r2SCAN+rVV10 with HSE06 band edges gives a Tl(0001) coating on Ca-terminated CaZrO3(010) an electron barrier of 2.20 eV. r2SCAN+rVV10 gives I4/mmm In(110) on Cmc21 Ge2ON2(110) a shortest distance across of 2.14 Å and an interface dipole of -0.43 eV. r2SCAN+rVV10 predicts that bilayer TaPd2Te2 has a normal stiffness of 46.6 GPa/nm, a shear stiffness of 14.3 GPa/nm and a gap between the layers' outermost nuclei of 3.300 Å. r2SCAN predicts that a film of Nb5Si3 on Si(111), with B segregated at the interface has an interface energy of 1.24 J/m².